First-principles data

With MACE-MPA-0 (machine-learned potential), we obtain for the (010) Rh$_2$S$_3$ surface [Pbcn] (11.9 Å thin film) a specific surface energy of 0.8 J/m2.
With BEEF-vdW, we obtain for the (101) Nb$_3$B$_2$ surface [P4/mbm] (7.2 Å thin film) (remark: doubtful: it includes the strain energy of another functional's geometry) a specific surface energy of 3.4 J/m2.
Calculations on the (11$\bar{2}$0) RhCoNiAl$_3$ surface [P3m1] (6.1 Å thin film) with PBEsol yield a specific surface energy of 1.9 J/m2.
With r²SCAN, we obtain for the (100) surface of Ti3Ru4Al [I4/mmm] (10.7 Å film) a specific surface energy of 2.8 J/m2.
Calculations on the (100) Pu$_2$Ni$_2$In surface [P4/mbm] (3.5 Å thin film) with MACE-MPA-0 (machine-learned potential) (remark: not the ground state) yield a specific surface energy of 1.1 J/m2.
Calculations on the (010) RhNbO$_4$ surface [P2/c] (5.7 Å thin film) with HSE06 yield a specific surface energy of 1.4 J/m2.
Calculations on the (110) W$_4$Mo$_5$ surface [I4/mmm] (20.0 Å thin film) with vdW-DF-C09 (remark: doubtful: it includes the strain energy of another functional's geometry) yield a specific surface energy of 3.6 J/m2.
With HSE06, we obtain for the (010) WMoSiGe$_3$ surface [Cm] (6.5 Å thin film) (remark: doubtful: it includes the strain energy of another functional's geometry) a specific surface energy of 2.5 J/m2.
With r2SCAN+D3(BJ)-ATM, we obtain for the (010) surface of LaTeO4F [C2/m] (7.6 Å film) a specific surface energy of 0.4 J/m2.
With PBEsol, we obtain for the (100) CdVO$_3$ surface [Pnma] (14.3 Å thin film) a specific surface energy of 0.6 J/m2.
Calculations on the (100) surface of Y2Sc2Ge2N [I4/mmm] (6.4 Å film) with LDA (remark: doubtful: it includes the strain energy of another functional's geometry) yield a specific surface energy of 1.7 J/m2.
Calculations on the (010) Sc$_7$Co$_2$S$_2$ surface [Imm2] (20.3 Å thin film) with HSE06 (remark: doubtful: it includes the strain energy of another functional's geometry) yield a specific surface energy of 1.9 J/m2.
With HISS, we obtain for the (11-20) surface of InGaAl3Sb5 [R3m] (4.4 Å film) (remark: doubtful: it includes the strain energy of another functional's geometry) a specific surface energy of 0.5 J/m2.
With HSE06, we obtain for the (10-11) surface of BaCaBiBr [R-3m] (9.0 Å film) a specific surface energy of 0.4 J/m2.
Calculations on the (100) surface of La2Sc2Sb2P [I4/mmm] (12.0 Å film) with HSE06 (remark: doubtful: it includes the strain energy of another functional's geometry) yield a specific surface energy of 0.8 J/m2.
With PBEsol, we obtain for the (10-10) facet of beta2-ThNa2F6 (film 5.2 angstroms in thickness) a specific surface energy of 0.3 J/m2.
Calculations on the (100) FeCoNi$_3$ surface [I4mm] (4.9 Å thin film) with HSE06 (remark: doubtful: it includes the strain energy of another functional's geometry) yield a specific surface energy of 1.9 J/m2.
With PET-MAD-S 1.6 (machine-learned potential), we obtain for the (110) Ta$_3$W$_5$ surface [P4/mmm] (4.5 Å thin film) a specific surface energy of 3.2 J/m2.
Calculations on the (110) Ca$_2$Sn$_2$AsP surface [P4mm] (5.9 Å thin film) with HSE06 (remark: doubtful: it includes the strain energy of another functional's geometry) yield a specific surface energy of 0.4 J/m2.
With HSE06, we obtain for the (110) Pt$_3$CuAl$_2$ surface [P4/mmm] (4.0 Å thin film) (remark: doubtful: it includes the strain energy of another functional's geometry) a specific surface energy of 1.6 J/m2.
Calculations on the (001) CaNi$_4$Ge$_6$ surface [I$\bar{4}$2m] (4.4 Å thin film) with MACE-MPA-0 (machine-learned potential) yield a specific surface energy of 0.9 J/m2.
With HSE06, we obtain for the (11-20) surface of PtPd2Ge4 [R-3m] (7.9 Å film) (remark: doubtful: it includes the strain energy of another functional's geometry) a specific surface energy of 1.0 J/m2.
With r²SCAN, we obtain for the (110) Pb$_5$SnS$_6$ surface [P2/m] (3.6 Å thin film) a specific surface energy of 0.5 J/m2.
Calculations on the (100) Fe$_4$Pt$_2$Pd$_3$ surface [C2/m] (8.0 Å thin film) with PET-OMat-S (machine-learned potential) yield a specific surface energy of 2.0 J/m2.